First-principles data

rev-vdW-DF2//r2SCAN+rVV10 predicts that the reaction O-H* + O-Hf(C5H5)(NMe2)2* → (O)2Hf(C5H5)(NMe2)* + HNMe2 (later ligand exchange; following O-H* + HfCp(NMe2)3 → O-Hf(C5H5)(NMe2)2* + HNMe2; the grafted Hf is bonded to one O of the surface) on amorphous SiO2 with 4.1 OH per nm² (1.45 nm² cell) (remark: not checked against measurements; one patch of a glass that a learned potential made) has a ΔE_rxn (separated products) of 0.14 eV, an energy of reaction to the adsorbed products (desorption not included) of -0.36 eV and a desorption energy of the gaseous product of 0.50 eV.

r2SCAN gives a freestanding 1.23 nm (111) film of cobalt disilicide (space group Fm-3m) (12 atomic planes, both surfaces ending in Si 0.77 Å above the adjacent Co plane as cut, ordered Cl overlayer adsorbed on the upper surface at 8.2 atoms nm⁻², current in the [10-1] direction at 300 K, from atomic-sphere projections) a fraction of the ballistic conductance carried by the adsorbed Cl atoms of 1.6 %, a G_layer/G_total (ballistic, layer 1 from the top, Si) of 2.4 %, a G_layer/G_total (ballistic, layer 2 from the top, Co) of 15.9 %, a G_layer/G_total (ballistic, layer 3 from the top, Si) of 2.0 %, a G_layer/G_total (ballistic, layer 4 from the top, Si) of 2.0 % and a G_layer/G_total (ballistic, layer 5 from the top, Co) of 16.2 %.

r2SCAN gives a Zn atom (neighbours O at 1.92, 1.97 and 2.31 Å; H at 1.57 Å; nearest metal Zn at 2.93 Å; 1.57 Å from the defect) at an O vacancy holding one H (charge -1; as H on metal; the missing O was bonded to 1 In, 1 Ga and 1 Zn; nearest metals Zn at 1.8 Å, In at 2.3 Å, Ga at 2.8 Å, Zn at 3.2 Å and Ga at 3.5 Å) in amorphous In-Ga-Zn oxide (In:Ga:Zn = 1:3:2) (remark: not checked against measurements; a learned potential made the glass; metals trap two of the electrons, and in HSE06 such forms are almost never as stable as charge +1; includes a lasting rearrangement of the glass; without the cell's charged background, about 0.2 eV higher per unit of positive charge; with the core hole its sign may differ) an initial-state zinc 1s core-electron binding energy minus its mean value in the film without defects of 0.68 eV and an initial-state Zn 1s core-level binding energy shift relative to the same atom in the defect-free structure of 0.88 eV.

r2SCAN with HSE06 band edges gives C on P's site in zinc-blende AlP (space group F-43m) (remark: this method missed its lab check) a highest stable charge state of 0.00 e and a lower limit of the stable charge states of -1 e.

DLPNO-CCSD(T)/CBS//B3LYP-D4 plus ωB97M-V/SMD solvation gives Si–Si bond rupture in aqueous medium with OH⁻ as the etching species (silicon represented by the cluster SiH2F–SiH3) (3 extra explicit H2O, [etchant] = 1 M, associative alternative to the lowest pathway found) (remark: this method missed its lab check; rough, as a constrained structure stands in for a saddle) a Δ‡G at 25 °C (greatest increase from the reactants or any preceding local minimum) of 39.1 kJ/mol.

r2SCAN predicts that an O atom (bonded to 1 In, 1 Ga and 1 Zn; 2.79 Å from the defect) at interstitial H (charge -1; as H on metal; nearest metals In at 1.8 Å, In at 2.9 Å, Zn at 3.3 Å, In at 3.4 Å and Zn at 3.5 Å) in low-density amorphous InGaZnO4 (5.24 g/cm³) (remark: not checked against measurements; a learned potential made the glass; usually not the lowest form at this charge; without the cell's charged background, about 0.2 eV higher per unit of positive charge; with the core hole its sign may differ) has an initial-state oxygen 1s core-electron binding energy minus its mean value in the film without defects of -0.13 eV and an initial-state O 1s core-level binding energy shift relative to the same atom in the defect-free structure of -0.16 eV.

ωB97X-D3(BJ) gives the gas-phase oxidative-addition pathway from Ru(CH2CHCHCH2)(CO)2 + H2 to RuH2(CH2CHCHCH2)(CO)2 a Hirshfeld partial charge on the Ru atom of the first reactant of 0.31 e, a bond length r(H–H) for the reacting bond of reactant 2 of 0.76 Å and a H-H Mayer bond order (reacting bond, second reactant) of 1.00.

LAK on r2SCAN geometries predicts that an O atom (bonded to 1 In, 1 Ga and 2 Zn; 2.84 Å from the defect) at an O vacancy holding one H (charge +1; as H on metal; the missing O was bonded to 1 In, 2 Ga and 1 Zn; nearest metals Ga at 1.8 Å, Zn at 2.0 Å, Ga at 2.3 Å, In at 2.6 Å and In at 3.3 Å) in amorphous In-Ga-Zn oxide (In:Ga:Zn = 2:1:3) (remark: such values missed their lab check; a learned potential made the glass) has a ¹⁷O QCC (C_Q) of -2.24 MHz.

LAK on r2SCAN geometries predicts that an O atom (bonded to 1 Ga and 2 Zn; 3.81 Å from the defect) at interstitial H (charge -1; as a hydroxyl; nearest metals Ga at 2.5 Å, Ga at 2.5 Å, Zn at 2.5 Å, Zn at 2.6 Å and Zn at 2.8 Å) in amorphous Ga-Zn oxide (Ga:Zn = 1:1) (remark: such values missed their lab check; a learned potential made the glass; metals trap two of the electrons, and in HSE06 such forms are almost never as stable as charge +1; the sign means little, as η is near 1) has a ¹⁷O QCC (C_Q) of -4.30 MHz.

HSE06 (relaxed in HSE06) predicts that an interstitial O2 in amorphous InGaZnO_x (In:Ga:Zn = 4:1:1) (at the edge of a void, settling at charge 0 as a triplet O2 molecule attached by a 2.33 Å O–Zn bond, the remaining O having zero metal coordination) (remark: a learned potential made the glass; not checked against measurements, and a related check on crystals missed; one site in one model) has a charge-state transition level (2-/0) under the CBM of 0.40 eV, a charge-state transition level (-/0) under the CBM of 0.33 eV and a charge-state transition level (2-/-) under the CBM of 0.47 eV.

RPBE ΔSCF on r2SCAN+rVV10 geometries gives an O atom (in C8H10O2Ru; bonded to C, and to Mo of the surface) of reacted tricarbonyl(2,3-dimethylbutadiene)ruthenium (split into C8H10O2Ru (on Mo) and CO (on Mo)) on adsorbate-free Mo (110) facet (0.89 nm⁻² coverage) (remark: its lab check passed, but had no case like this; other products may be lower) an O 1s core-electron binding energy (CEBE) from EF on a scale anchored to one measured line of 530.76 eV.

r2SCAN+rVV10 predicts that the ligand transfer F* + BCl3 → Cl* + BFCl2, which hands Cl to a top Hf atom (originally bonded to 5 F and 3 O) on fluorinated monoclinic HfO2(-111), with 18.3 F per nm² (1.31 nm² cell) (remark: the starting site has a lower form; the surface is metastable, as it has a lower form) has a TS Bader partial charge on the reacting F atom of -0.85 e, a TS Bader partial charge on the reacting B atom of 2.20 e and a TS Bader partial charge on the reacting Cl atom of -0.56 e.

transition-state theory on PBE0-D3(BJ) gives the gas-phase reaction Ru(allyl)2(cod) + H2 → Ru(allyl)H(cod) + propene (cod: 1,5-cyclooctadiene) (remark: not checked against measurements; oxidative addition wasn't searched) a log10 of the pseudo-first-order rate constant in s⁻¹ at 100 Pa of co-reactant and 200 °C of -6.7, a log10 of the pseudo-first-order rate constant in s⁻¹ at 100 Pa of co-reactant and 300 °C of -4.7 and a log10 of the pseudo-first-order rate constant in s⁻¹ at 100 Pa of co-reactant and 400 °C of -3.3.

HISS predicts that O-deficient site (V_O) with added F close to the a-HfO2/a-In2O3 interface (distance from interface 1 into the amorphous HfO2: 1.0 Å) (remark: one site in one model; a lower structure may be missing; not checked against measurements) has a reaction energy for defect passivation using F2 molecules as source or sink of atoms, Fermi level at the middle of the amorphous In2O3 band gap (exothermic negative) of -3.51 eV and a ΔE_pass for HF → passivated defect + 1/2 H2, EF at midgap of a-In2O3 (negative = exothermic) of -0.47 eV.

r2SCAN+rVV10 gives Hf0.5Zr0.5O2 in space group Pca2₁ (No. 29) (mechanically free, single Hf16Zr16O64 SQS, monodomain, long axis as 1, polarization as 3, sign of P taken from the fluorite reference) (remark: not checked against measurements) an elastic stiffness constant C44 of 93 GPa, an elastic stiffness constant C55 of 95 GPa and an elastic stiffness constant C66 of 135 GPa.

HSE06 on r2SCAN+rVV10 geometries predicts that a free-standing (001) slab of polar orthorhombic (Pca21) ZrO2 with 2 cation layers (P ∥ c, OH⁻(ads) on the P+ face and H⁺(ads) on the P− face, 1 of each per 27 Å² cell) (remark: not checked against measurements; it may have no barrier to the lower form; rough, as the bare film leaves this phase; only metastable) has a reaction energy relative to the bare film per pair of charges added to the surfaces, with uptake of H2O (negative if favorable) of -0.402 eV.

RPBE//rev-vdW-DF2 gives CH3C(CH2)(CH3)N surface species on a Mo5Si3(110) slab with silicon termination (remark: the same calculation in rev-vdW-DF2 missed its lab check) a formation energy (gas-phase references: CH4, NH3, H2) of 3.97 eV.

transition-state theory on r2SCAN+rVV10 predicts that one CO2 molecule in Si28B6P4O75 model of BPSG with three B and two P for every 14 Si (bottleneck ring of one model cell (4 Si, 1 B, 2 P, 7 O), center-to-nearest-atom distance 1.7 Å in the undisturbed glass, minimum contact distance 2.40 Å (C···O)) (remark: not checked against measurements; the glass is a bond-switching model; uncertain by an order of magnitude or more; a real film may be far more permeable) has a log10 permeability coefficient (mol m⁻¹ s⁻¹ Pa⁻¹) for that cell at 200 °C, dilute gas of -31.1, a log10 permeability coefficient (mol m⁻¹ s⁻¹ Pa⁻¹) for that cell at 400 °C, dilute gas of -26.6 and a log10 permeability coefficient (mol m⁻¹ s⁻¹ Pa⁻¹) for that cell at 900 °C, dilute gas of -22.0.

TASK gives a Ga vacancy near the interface of amorphous Al2O3 on amorphous InGa3Zn2O8 (2.2 Å into the amorphous InGa3Zn2O8 from interface 1) (remark: one site in one model; the glass itself may hold the carrier; the defect moves or rebonds away from this site; includes a wider rearrangement of the stack; the same calculation in HSE06 missed its lab check) a thermodynamic transition level ε(-1/-3) relative to the valence band maximum of amorphous InGa3Zn2O8 of 0.65 eV.

r2SCAN+rVV10 gives one Mn atom on substrate-free monolayer 1H-WS2 with one vacant W site (at its adsorption site) a q_Bader(Mn) of 1.05 e, a Hirshfeld magnetic moment of Mn of 1.68 Bohr magnetons, a N↑ − N↓ of 1 Bohr magnetons, a nearest-neighbour Mn–S distance of 2.29 Å and a nearest-neighbour Mn–W distance of 3.09 Å.

harmonic transition-state theory on r2SCAN+rVV10//rev-vdW-DF2 gives SiCl4* → SiCl3* + Cl* on Si-precovered Ni/Si-terminated NiSi(111) (2.6 Si/nm²) (1.16 nm² of surface per periodic cell) (remark: the same calculation in rev-vdW-DF2 missed its lab check on clean surfaces' barriers; may be too fast, as any rise to the separated fragments isn't counted) a log10(kf/s⁻¹) at 200 °C of 4.3, a log10(kf/s⁻¹) at 300 °C of 5.7, a log10(kf/s⁻¹) at 400 °C of 6.7 and a log10 of the reaction probability per gas-surface collision at 300 °C of -6.6.

optB86b-vdW predicts that a bilayer of MoSSe (Se-Mo-S from the bottom) on MoSSe (S-Mo-Se from the bottom) in AbA CbC stacking (registry given bottom first, anions in caps) (remark: not checked against measurements) has an energy of the valence band top measured from the vacuum level above of -6.075 eV and a vacuum-aligned CBM (top-side vacuum reference) of -4.704 eV.

LAK on r2SCAN geometries predicts that an O atom (bonded to 4 In; 2.88 Å from the defect) at an O vacancy holding one H (charge +1; as H on metal; the missing O was bonded to 3 In and 1 Ga; nearest metals Ga at 1.7 Å, In at 2.3 Å, In at 2.6 Å, In at 2.7 Å and In at 3.3 Å) in amorphous In-Ga-Zn oxide (In:Ga:Zn = 3:1:1) (remark: such values missed their lab check; a learned potential made the glass) has a ¹⁷O QCC (C_Q) of 3.28 MHz.

HSE06 on r2SCAN geometries predicts that a Zn atom (neighbours O at 1.96, 2.01 and 2.06 Å; nearest metal Zn at 2.77 Å; 3.25 Å from the defect) with the most spin in its sphere at an O vacancy holding one H (charge 0; as H on metal; the missing O was bonded to 4 Zn; nearest metals Zn at 1.8 Å, Zn at 1.8 Å, Zn at 2.2 Å, Zn at 2.7 Å and Zn at 3.3 Å) in amorphous GaZnO_x (Ga/Zn = 1/5) (remark: a learned potential made the glass; it may ionize in a larger cell; this form is never the stable one in HSE06) has a l = 0 component of the spin population in the atom's PAW augmentation sphere of 0.092 electrons, a p-electron spin moment of the atom within its PAW sphere of 0.062 electrons and a d component of the site-projected spin magnetisation (PAW sphere) of 0.004 electrons.

ωB97M-V/SMD//B3LYP-D4 gives the second intermediate in the aqueous cleavage of the Ge-O bond of Ge(OH)3-OGeH3 (a cluster model of GeO2) by HF with H3O⁺ (3 further explicit waters, etchant at 1 mol/L, its parts already together, associative path; at this point: adduct) a Wiberg bond index of the Ge–O bond to the leaving group of 0.46, an IAO-derived charge of the germanium center of 1.78 e, a net atomic charge of the leaving O from IAO population analysis of -0.78 e and a Ge-F Wiberg bond order (new bond) of 0.48.

optB88-vdW//rev-vdW-DF2 gives the surface reaction SiClF3_ads → SiClF2_ads + F_ads on C54-type TiSi2(131) terminated by both Si and Ti atoms (axis convention a < b < c) (remark: the same calculation in rev-vdW-DF2 missed its lab check; DFT didn't follow the whole path) an activation energy (Ea) relative to the adsorbed reactant state of 0.25 eV and an ETS relative to the gas-phase reactant of -0.44 eV.

r2SCAN predicts that amorphous W50Si20N30 with one added Mo atom (relaxed from the largest voids, site-averaged) (remark: a learned potential made the glass) has a Bader charge of Mo at the saddle point of the lowest-barrier hop of 0.63 e, a QTAIM atomic volume of Mo at the saddle point of the hop with the smallest migration barrier of 14.5 Å^3, a magnetic moment of Mo at the saddle point of the lowest-barrier hop of 0.0 Bohr magnetons and a closest-atom distance from Mo at the transition state of the lowest-barrier diffusion hop of 2.08 Å.

B2GP-PLYP-D3(BJ)//ωB97X-D3(BJ) gives the gas-phase dissociative electron attachment e⁻ + ReO3(NH2) → ReO2(NH2) + O⁻ (remark: not checked against measurements) a 0 K thermochemical limit for the reaction of 4.65 eV.

detailed balance with unit sticking on RPBE//rev-vdW-DF2 gives BH3_ads on rhodium (111) (remark: the same calculation in rev-vdW-DF2 missed its lab check on binding energies) a log₁₀ of the desorption rate coefficient in s⁻¹ at 200 °C of -5.2, a log₁₀ of the desorption rate coefficient in s⁻¹ at 300 °C of -1.3 and a log₁₀ of the desorption rate coefficient in s⁻¹ at 400 °C of 1.3.

r2SCAN gives an In atom (bonded to 6 O; 3.46 Å from the defect) at an O vacancy holding one H (charge -1; as H on metal; the missing O was bonded to 3 In and 1 Zn; nearest metals Zn at 1.7 Å, In at 2.1 Å, In at 2.4 Å, In at 2.5 Å and In at 3.5 Å) in amorphous phase of In-Ga-Zn-O with 3:1:2 cation stoichiometry (remark: such values missed their lab check, which had only other elements; a learned potential made the glass; it may ionize in a larger cell; metals trap two of the electrons, and in HSE06 such forms are almost never as stable as charge +1) a quadrupole coupling constant C_Q of ¹¹⁵In of 245 MHz and a quadrupolar asymmetry parameter ηQ of 0.19.

r2SCAN-D4//ωB97X-D3(BJ) predicts that electron-attachment-induced dissociation of gaseous AsCl into As⁻ and a neutral chlorine atom (remark: not checked against measurements) has a 0 K thermochemical limit for the reaction of 2.44 eV.

r2SCAN+rVV10 gives Ba-substituted polar orthorhombic Hf0.5Zr0.5O2 with Ba on 3.12% of cation sites and 1.56% of the O sites vacant to compensate it (unstressed, a single quasi-random Zr16Hf15BaO63 supercell, uniform P reversal in which polar and spacer layers trade places) a mean anion–cation relative displacement of 0.534 Å and a mean effective charge of an anion over its switching displacement of -1.96 e.